Calculated properties

Q: What does r²SCAN give for bismuth oxyfluoride (BiOF) (Pbcm, no. 57)?
A: The maximum phonon frequency ω_max at the Gamma point (no NAC) is 573 1/cm.

Task: estimate the r²SCAN result for AsH3 (R3m).
Answer: maximum phonon frequency ω_max at the Gamma point (no NAC) 2194 1/cm and frequency of the lowest-lying optical mode -89 1/cm

Q: What does r²SCAN give for behierite (tantalum borate)?
A: The maximum phonon frequency ω_max at the Gamma point (no NAC) is 1004 1/cm, the position of the strongest Raman peak between 120 and 400 cm⁻¹ is 204 1/cm, the dS/dΩ of the strongest Raman line within 120–400 cm⁻¹ is 24.5 10⁻⁹ per cm and steradian, the total Raman efficiency S_tot in the 120–400 cm⁻¹ window without LO lines is 62.9 10⁻⁹ per cm and steradian and the fraction of the full spectrum's integrated Raman intensity due to the strongest line from 120 to 400 cm⁻¹ is 4 %.

Task: estimate the r²SCAN result for MoTa2H2 (I-4m2, no. 119).
Answer: maximum phonon frequency ω_max at the Gamma point (no NAC) 1497 1/cm, frequency of the lowest-lying optical mode 138 1/cm and in-phase vibration frequency of H and its periodic replicas 1283 1/cm

Task: estimate the r²SCAN result for magnesium tungstate (MgWO4) (P-1, no. 2).
Answer: maximum phonon frequency ω_max at the Gamma point (no NAC) 969 1/cm, position of the strongest Raman peak between 120 and 400 cm⁻¹ 291 1/cm, dS/dΩ of the strongest Raman line within 120–400 cm⁻¹ 197.8 10⁻⁹ per cm and steradian, total Raman efficiency S_tot in the 120–400 cm⁻¹ window without LO lines 567.6 10⁻⁹ per cm and steradian and fraction of the full spectrum's integrated Raman intensity due to the strongest line from 120 to 400 cm⁻¹ 8 %
Experiment gives MgWO4 (wolframite, P2/c) a highest zone-centre phonon of 916.8 cm⁻¹ (highest Raman-active mode (Ag); infrared modes not listed, Raman spectroscopy).

Q: What does r²SCAN+rVV10 give for mercuric chloride (HgCl2) (Pnma, no. 62)?
A: The maximum phonon frequency ω_max at the Gamma point (no NAC) is 373 1/cm, the position of the strongest Raman peak is 304 1/cm, the differential Raman cross-section per unit volume of the most intense peak above 50 cm⁻¹ is 1184.6 10⁻⁹ per cm and steradian, the total Raman dS/dΩ (non-LO modes with ω > 50 cm⁻¹) is 2296.5 10⁻⁹ per cm and steradian and the integrated intensity of the dominant Raman line normalised to the sum over all lines above 50 cm⁻¹ (LO lines excluded) is 52 %.

Q: What does r²SCAN give for Ag2Pd4Y2Lu5 (I4/mmm, no. 139)?
A: The maximum phonon frequency ω_max at the Gamma point (no NAC) is 146 1/cm, the frequency of the lowest-lying optical mode is 26 1/cm and the in-phase vibration frequency of Y and its periodic replicas is 102 1/cm.

Task: estimate the r²SCAN result for SbAsO4 (I41/amd, no. 141).
Answer: maximum phonon frequency ω_max at the Gamma point (no NAC) 820 1/cm

Task: estimate the r²SCAN+rVV10 result for K3OBr (Pm-3m).
Answer: maximum phonon frequency ω_max at the Gamma point (no NAC) 270 1/cm, frequency ω of the phonon with the highest infrared intensity 270 1/cm, strength of the most intense infrared absorption line normalised to the summed strength of all lines 70 %, integrated intensity of the strongest infrared band 874 km/mol per formula unit and summed intensity of all IR-active modes per unit volume 9.15 km/mol per Å³

Task: estimate the r²SCAN result for Nb2ThSrO8 (C2, no. 5).
Answer: maximum phonon frequency ω_max at the Gamma point (no NAC) 810 1/cm, position of the strongest Raman peak between 700 and 1400 cm⁻¹ 810 1/cm, dS/dΩ of the strongest Raman line within 700–1400 cm⁻¹ 277.5 10⁻⁹ per cm and steradian, total Raman efficiency S_tot in the 700–1400 cm⁻¹ window without LO lines 294.9 10⁻⁹ per cm and steradian and fraction of the full spectrum's integrated Raman intensity due to the strongest line from 700 to 1400 cm⁻¹ 24 %

Task: estimate the r²SCAN result for KZnSO4Cl (P-1, no. 2).
Answer: maximum phonon frequency ω_max at the Gamma point (no NAC) 1241 1/cm, frequency ω of the phonon with the highest infrared intensity 1053 1/cm, strength of the most intense infrared absorption line normalised to the summed strength of all lines 29 %, integrated intensity of the strongest infrared band 945 km/mol per formula unit and summed intensity of all IR-active modes per unit volume 20.35 km/mol per Å³

Q: What does r²SCAN+rVV10 give for Pb2BaCl6 (P-62m, no. 189)?
A: The maximum phonon frequency ω_max at the Gamma point (no NAC) is 238 1/cm.